Simulation summary

Calculations on O on Cl's site in free-standing monolayer ZrNCl (β) with dielectric-dependent range-separated hybrid r2SCAN (remark: such values missed their lab check) yield a transition level above valence band (+2/+1) of 0.58 eV, a transition level below conduction band (+2/+1) of 3.30 eV, a transition level relative to the vacuum level (+2/+1) of -7.38 eV, a transition level above valence band (+1/-1) of 1.29 eV, a transition level below conduction band (+1/-1) of 2.59 eV and a transition level relative to the vacuum level (+1/-1) of -6.67 eV.